Computed values

HSE06+D3(BJ) gives TiPb<sub>2</sub>S<sub>3</sub>Se<sub>3</sub> [P3m1] (remark: doubtful: it includes the strain energy of another functional's geometry) an enthalpy of formation of -0.44 eV per atom. MACE-MPA-0 (machine-learned potential) predicts that TaW<sub>2</sub>Ru<sub>2</sub> [I4/mmm] has an enthalpy of formation of 0.09 eV per atom. rVV10 predicts that diyttrium triselenide [Fddd] (remark: doubtful: it includes the strain energy of another functional's geometry) has an enthalpy of formation of -1.89 eV per atom. DFT (r2SCAN) gives Ba2CoSbO6 [Fm-3m] (remark: not the ground state) an enthalpy of formation of -2.16 eV per atom.